* tetragonal ordered Ba₀.₈Ca₀.₂O (I4/m): BLYP calculated energy gap 2.33 eV
* monoclinic CdInLaSe₂Te (Pm), with the lattice vectors of LaInZnTeSe₂: rev-vdW-DF2 calculated energy gap 1.17 eV
* tetragonal Mo₃Ti₅ (P4/mmm), uniaxial ε_[001] = -2.25%, ε⊥ = 0: GGA-PBEsol calculated energy gap 0.00 eV [measured: unstrained Ti0.625Mo0.375 (alloy, bcc, Im-3m): band gap 0 eV (a metal, no gap)]
* orthorhombic LuNO₂Si (Imma), with the lattice vectors of LuTiNO₂: B1WC calculated energy gap 2.64 eV